DFT results

* the gas-phase abstraction Ru(PhEt)(chd) + OH → Ru(cyclo[C(CH2CH2)CHCHCHCHCH])(chd) + H2O, PhEt: ethylbenzene, chd: 1,3-cyclohexadiene: PW6B95-D3(BJ)//ωB97X-D3(BJ) (remark: the same calculation in ωB97M-V missed its lab check on activation energies) enthalpy of activation at 298 K (doublet pathway, from separated reactants) -19.2 kJ mol⁻¹
* Rh(C<sub>2</sub>H<sub>4</sub>)<sub>2</sub>* → Rh(C<sub>2</sub>H<sub>4</sub>)* + C<sub>2</sub>H<sub>4</sub>* on Rh(111): harmonic transition-state theory on rev-vdW-DF2 (remark: this method missed its lab check on barriers) log10 of the forward rate constant in s⁻¹ at 200 °C 11.3, log10 of the forward rate constant in s⁻¹ at 300 °C 11.4, log10 of the forward rate constant in s⁻¹ at 400 °C 11.5, log10(k<sub>rev</sub>/s⁻¹) at 300 °C, per site at unit coverages 10.2
* (Zn, Zr)-codoped w-GaN with Zn on 8.33% and Zr on 8.33% of cation sites, (0001) film, ε<sub>xx</sub> = ε<sub>yy</sub> = -2%, single SQS cell (Ga<sub>40</sub>Zn<sub>4</sub>Zr<sub>4</sub>N<sub>48</sub>), single ferroelectric domain: LDA (remark: not checked against measurements) elastic stiffness constant C<sub>11</sub> 354 GPa, elastic stiffness constant C<sub>12</sub> 167 GPa, elastic stiffness constant C<sub>13</sub> 123 GPa, elastic stiffness constant C<sub>33</sub> 380 GPa, elastic stiffness constant C<sub>44</sub> 76 GPa
* amorphous SiO<sub>2</sub> with 4.1 OH per 100 Å² of surface, MoO2Cl2 adsorbed on a full inhibitor layer of methanesulfonic acid (bound by MeSO3H + OH* → CH3SO3* + H2O; 3.4 per nm²), simulation cell cross-section 1.45 nm²: transition-state theory on optB88-vdW//r²SCAN+rVV10 (remark: not checked against measurements; one patch of a glass that a learned potential made; the slab has a lower form; with estimated vibrations) E<sub>a</sub>(molecular desorption, 400 °C) in the Arrhenius rate law 0.56 eV, log10 of the rate coefficient for molecular desorption in s⁻¹ at 250 °C 11.0, log10 of the rate coefficient for molecular desorption in s⁻¹ at 400 °C 12.3, log10 of the rate coefficient for molecular desorption in s⁻¹ at 550 °C 13.0
* gaseous SnFCl2, name: dichlorofluorotin: CCSD(T)//ωB97X-D3(BJ) (remark: not checked against measurements) vertical ionisation energy (VIE) 9.99 eV, adiabatic ionization potential 9.01 eV, VEA 3.43 eV, adiabatic electron affinity E<sub>ea</sub> 4.14 eV, VDE (anion) 4.66 eV
* surface reaction Al(Me-amd)(C<sub>2</sub>H<sub>5</sub>)(ads) → Al(Me-amd)(ads) + C<sub>2</sub>H<sub>5</sub>(ads) on IrAl(110) (Al/Ir termination), Me-amd: N,N'-dimethylacetamidinate: optB88-vdW//rev-vdW-DF2 (remark: the same calculation in rev-vdW-DF2 missed its lab check; an earlier saddle may be higher) transition-state energy relative to the adsorbed reactant 0.41 eV
* H-atom loss on electron ionization of gaseous CH<sub>3</sub>CHF (products: C<sub>2</sub>H<sub>3</sub>F⁺ + H + 2 e⁻), parent molecule: 1-fluoroethyl radical: ωB97M-V//ωB97X-D3(BJ) (remark: not checked against measurements) thermochemical threshold at 0 K 11.62 eV
* In<sub>2</sub>O<sub>3</sub> in the amorphous phase, O atom (neighbours In at 2.11 Å (which has 5 O), In at 2.11 Å (5 O), In at 2.15 Å (5 O), In at 2.30 Å (5 O)), quenched, defect-free, sample ID 3: LAK ΔSCF on r²SCAN geometries (remark: not checked against measurements; a learned potential made the glass) O 1s XPS binding energy shift vs. the mean over O atoms in the defect-free film 0.71 eV
* H_i in a-In-Zn-O (In:Zn = 1:1), number of atoms: 162, sample index: 5: r²SCAN + transition-state theory (remark: a learned potential made the glass; the activation energy is too high, to judge by measurements) diffusion activation energy of the defect (charge state +1, 100–400 °C) 1.30 eV, lg(D<sub>0</sub> / cm² s⁻¹), charge state +1, Arrhenius fit over 100–400 °C -1.0
* a-HfO<sub>2</sub>/a-SiO<sub>2</sub> capacitor with TiN(001) top and bottom electrodes and an extra 1.7 O atoms per nm², Hf atom (bonded to 6 O at 2.01 to 2.44 Å and 1 N at 2.33 Å; 2.5 Å into the amorphous HfO2 from the electrode's outer plane) in a stack: PBEsol ΔSCF on r²SCAN geometries (remark: atoms' shifts narrowly missed their lab check; one small model of the interface; a final state screened by an electron from the metal, up to 1 eV under the poorly screened one; the oxide's binding energies are probably too high) offset of the solid's Fermi-referenced Hf 4f binding energy from the vacuum-referenced Hf 4f ionization energy of gaseous HfF<sub>4</sub> -8.28 eV
* loss of one Br atom from adsorbed AlH<sub>2</sub>Br to the Mo(110) surface, leaving AlH<sub>2</sub>* and Br*: optB88-vdW//rev-vdW-DF2 (remark: the same calculation in rev-vdW-DF2 missed its lab check; only an estimate, as no saddle converged) transition-state energy relative to the adsorbed reactant 0.22 eV, apparent activation energy relative to the gas-phase reactant -2.83 eV
* amorphous Si<sub>3</sub>N<sub>4</sub> bearing 4.3 NH<sub>2</sub> and 4.3 NH nm⁻² compared with amorphous SiO<sub>2</sub> bearing 4.1 OH nm⁻², initial uptake of trichloro(cyclopentadienyl)hafnium with no inhibitor, p<sub>precursor</sub> = 10 Pa: transition-state theory on optB88-vdW//r²SCAN+rVV10 (no better than guessing on published processes) (remark: r2SCAN+rVV10 missed its lab check on sticking probabilities; first steps on ideal surfaces, not a film's selectivity; one patch of a glass that a learned potential made; the slab has a lower form; this approach missed its lab check on selectivity; uptake on SiO2 may be too low) log10(R_Si<sub>3</sub>N<sub>4</sub>/R_SiO<sub>2</sub>) for uptake at 150 °C -0.2, log10(R_Si<sub>3</sub>N<sub>4</sub>/R_SiO<sub>2</sub>) for uptake at 250 °C -0.5, log10(R_Si<sub>3</sub>N<sub>4</sub>/R_SiO<sub>2</sub>) for uptake at 350 °C -0.6
* periodic stack of TiO<sub>2</sub> and ZrO<sub>2</sub> (001) layers sharing one rutile lattice, 3/3 cation-layer stacking, stress-free Amm2 structure, axes of the ideal rutile cell, a ≤ b: r²SCAN+rVV10 (remark: not checked against measurements) a 4.728 angstrom, lattice parameter b 4.728 angstrom, unit-cell dimension c 3.112 angstrom, volume per formula unit 34.78 Å3, largest absolute difference between a cell angle and 90° 0.6 °
* I + Ba system (two neutral atoms in free space), pair energy minus the sum of the isolated-atom energies, lowest state found: scalar-relativistic PBE0 (remark: not checked against measurements) interatomic potential at 0.8 Å 809.2 eV, interatomic potential at 0.9 Å 523.6 eV, interatomic potential at 1 Å 346.3 eV, interatomic potential at 1.1 Å 237.2 eV, interatomic potential at 1.2 Å 166.7 eV, interatomic potential at 1.3 Å 119.1 eV
* Co(CO)(NO)* → Co(CO)* + NO* on Co(0001): optB88-vdW//rev-vdW-DF2 (remark: the same calculation in rev-vdW-DF2 missed its lab check; a ligand is bound by another atom than usual) transition-state energy relative to the adsorbed reactant 0.40 eV
* CH<sub>3</sub>NC(CH<sub>3</sub>)(O)NCH<sub>3</sub>* → CH<sub>3</sub>NC(CH<sub>3</sub>)O* + CH<sub>3</sub>N* on Ru(10-15): r²SCAN+rVV10//rev-vdW-DF2 (remark: not checked against measurements) energy of reaction with all species adsorbed separately -1.34 eV